Calculations on a substitutional Cr impurity at the Al site (Cr_Al) in 2H-AlN (charge +1, spin 1, about C3v symmetry, nucleus: Al with 4 N at 1.88 to 1.92 Å, 4.95 Å from the atom with the most spin) with DFT-HSE06 (remark: the isotropic part lacks core polarization) yield a smallest-magnitude principal value of the ²⁷Al hyperfine tensor of 0.04 MHz, a ²⁷Al principal hyperfine constant A_ii (middle in magnitude) of 0.04 MHz and a principal ²⁷Al hyperfine coupling of largest magnitude of 0.51 MHz.